Calculated properties

TiMoC2 (R-3m), Cl substituting for C, 1 in 14
functional: DFT-PBEsol
substitution energy: 1.2 eV